When the (11-20) In2Ga3PSb4 surface (space group R3m) (8.7 Å slab) is calculated with r2SCAN+rVV10+SOC (remark: doubtful: it includes the strain energy of another functional's geometry), the surface energy γ is 0.51 J/m².
When the (11-20) FrCrSe2 surface (space group R-3m) (7.7 Å slab) is calculated with HISS (remark: doubtful: it includes the strain energy of another functional's geometry), the surface energy γ is 0.34 J/m².
When the (10-10) VSn surface (space group P6/mmm) (12.5 Å slab) is calculated with DFT (LDA), the surface energy γ is 1.71 J/m².
When the (110) MgSc2Fe surface (space group P4/mmm) (6.6 Å slab) is calculated with MS1 (remark: doubtful: it includes the strain energy of another functional's geometry), the surface energy γ is 1.62 J/m².
We ran DFT-PBEsol on the (100) Sc2In2GaN5 surface (space group C2/m) (9.2 Å slab) and found that its surface energy γ is 2.60 J/m².
We ran DFT-PBEsol on the (10-10) Sr5Mg surface (space group R32) (4.0 Å slab) and found that its surface energy γ is 0.43 J/m².
When the (110) Zr2NbAg surface (space group P4/mmm) (9.6 Å slab) is calculated with DFT (r2SCAN), the surface energy γ is 1.74 J/m².
We ran HISS on the (100) Fe4Co3Pd surface (space group I4/mmm) (3.8 Å slab) (remark: doubtful: it includes the strain energy of another functional's geometry) and found that its surface energy γ is 1.87 J/m².
When the (100) Ti2Pt surface (space group I4/mmm) (11.0 Å slab) is calculated with PET-MAD-S 1.6 (machine-learned potential), the surface energy γ is 2.46 J/m².
We ran AM05 on the (001) MgRuO4 surface (space group P2/c) (12.6 Å slab) and found that its surface energy γ is 1.18 J/m².
When the (010) RbNa5As2 surface (space group Immm) (8.9 Å slab) is calculated with MACE-MPA-0 (machine-learned potential), the surface energy γ is 0.22 J/m².
We ran MS0 on the (100) surface of Pd2CuAl (space group I4/mmm) (8.0 Å film) (remark: doubtful: it includes the strain energy of another functional's geometry) and found that its surface energy γ is 1.82 J/m².